First-principles data

formula; space group; functional; result
trigonal MgCd2S2Te; P3m1; PET-OMat-S (machine-learned potential); volume 28 Å³/atom
tetragonal CuAg4Si; P4/mmm; PET-OMat-S (machine-learned potential); volume 18 Å³/atom
TaRu5Si4; P4/mmm; RPA@r²SCAN; formation energy -0.5 eV/atom
PdHgF6; R-3; PET-OMat-S (machine-learned potential); volume 15 Å³/atom